First-principles data

Na2PbI4 in Cmmm, #65 | HSE06 | calculated band gap Eg: 3.57 eV